{"formula": "Si4C3Ge", "sg": "Pmm2", "xc": "MS2", "computed energy band gap [eV]": 0.00}
{"formula": "Cd₃NiO₄", "sg": "No. 107", "xc": "DFT-LDA", "computed energy band gap [eV]": 0.00}
{"formula": "SrZrSe₃", "sg": "No. 194", "xc": "GGA-PBE", "computed energy band gap [eV]": 0.00}
{"formula": "Hf₃ZrO₈", "sg": "No. 38", "case": "-1.6% axial strain in the [100] direction", "xc": "HSE06@PBE", "computed energy band gap [eV]": 6.35}
{"formula": "HfTi3O8", "sg": "C222", "case": "at 16 GPa", "xc": "GW (G0W0 from PBEsol)", "computed energy band gap [eV]": 3.77}
{"formula": "ZrSnTe", "sg": "No. 129", "xc": "GGA-PBE", "computed energy band gap [eV]": 0.00}
{"formula": "AlGa₃P₄", "sg": "No. 160", "xc": "LAK", "computed energy band gap [eV]": 2.26}
{"formula": "InYAl₂N₄", "sg": "No. 25", "xc": "HSE06@PBE", "computed energy band gap [eV]": 1.47}
{"formula": "SiGeO₄", "sg": "No. 4", "case": "(001)-plane biaxial strain: +1.5%", "xc": "PW91", "computed energy band gap [eV]": 4.15}
{"formula": "SrAl₂HfO₆", "sg": "No. 44", "case": "at the lattice parameters of BaAl₂HfO₆", "xc": "GGA-PBE", "computed energy band gap [eV]": 4.03}
{"formula": "HfZrO₄", "sg": "No. 115", "case": "+1% axial strain in the [001] direction", "xc": "GW (G0W0 from LDA)", "computed energy band gap [eV]": 6.08}
{"formula": "rock-salt ZnO", "sg": "No. 225", "xc": "DFT-LDA", "computed energy band gap [eV]": 1.05, "experiment": "ZnO (phase not stated): band gap = 3.37 eV (direct, bulk, approximate)"}